First-principles data

r2SCAN meta-GGA run on ZnCd2Se3 (#24) finished: enthalpy of mixing ΔH_mix from the P6222 end members ZnSe and CdSe = 11.05 meV per atom
HISS run on ZnCd5Se6 (#5) (remark: doubtful: it includes the strain energy of another functional's geometry) finished: enthalpy of mixing ΔH_mix from the P6222 end members ZnSe and CdSe = 6.941 meV per atom